Computed values

Ag<sub>3</sub>CuN<sub>4</sub>C<sub>4</sub>O<sub>4</sub> in P-1, no. 2 by TM → m<sub>e</sub>* 0.74 m0
Sc<sub>2</sub>La<sub>2</sub>O<sub>4</sub>SeS in Amm2, no. 38 by r²SCAN → m<sub>e</sub>* 0.75 m0
AlB<sub>2</sub>P<sub>2</sub>As in C2, no. 5 by HSE → m<sub>e</sub>* 0.30 m0
SnAg<sub>2</sub>BaTe<sub>2</sub>SSe in P1, no. 1 by r²SCAN → m<sub>e</sub>* 0.44 m0